We ran r2SCAN+rVV10 on the etch step (*C)Si(OH)3 + H2O(g) + H2O(g) → *CH + H2O(g) + Si(OH)4(g) (H2O breaking the last Si-C back bond, with a second H2O as the proton's relay; once the site has reacted with 2 H2O) on (0001)-oriented 4H-SiC in which every outermost silicon atom carries one hydrogen atom (cell area 0.98 nm²) (remark: this method missed its lab check on barriers; may include the relief of strain in an etched pit; on the hexagonally stacked one of this polytype's two terraces; other bonds change too) and found that its reverse barrier height measured from the adsorbed product state is 4.86 eV.

When the recoil ejection of Hf from the surface of rearranged form of bare monoclinic HfO2(001), then modified (O replaced by S: 8.5 per nm²) (kick along the outward normal to the Hf atom, which has 2 Hf-O and 4 Hf-S bonds to the surface and lies 1.38 Å below the highest atom, 1.06 nm² cell at 0 K, one trajectory after a recoil of 14.1 eV, the departing fragment being the kicked atoms with any ligands that hung on them, less any that have broken away) is calculated with r2SCAN molecular dynamics (remark: may be off, as the trajectory didn't conserve energy well), the maximum restoring force on the departing fragment is 6.34 eV/Å and the elevation gain of the outgoing fragment where the pull-back force peaks is 3.84 Å.

When an O atom (neighbours Ga at 1.84 Å (which has 4 O), Ga at 1.89 Å (4 O), Ga at 1.90 Å (4 O)) in amorphous Ga-Zn oxide (Ga:Zn = 1:2) (defect-free, quenched sample 2, 1 eV broadening, energy scale calibrated to ZnO's measured peak) is calculated with r2SCAN with a full core hole (remark: not checked against measurements; a learned potential made the glass), the O K-edge absorption cross section at the 1st of 2 peaks is 1.21 Mb and the maximum cross-section σ_max of O K-edge absorption peak 2 of 2 is 1.30 Mb.

We ran CCSD(T)//ωB97X-D3(BJ) on the gas-phase ion-pair formation e⁻ + Zr(NMe2)(OH)2 → Zr(OH)2⁻ + NMe2⁺ (rearranged) + e⁻ (remark: not checked against measurements) and found that its thermodynamic energy threshold E_thr at 0 K is 9.18 eV.